Calculated properties

Calculations on hexagonal BaSrMn₂O₆ (P6̄m2, #187) (+1.2% uniaxial deformation along [11̄00]) with GGA-PBE (remark: not the ground state) yield a volume per atom of 13.6 Å^3/atom.

With GGA-PBE, we obtain for rhombohedral HgSbSe₂ (R3̄m, #166) a volume per atom of 26.5 Å^3/atom.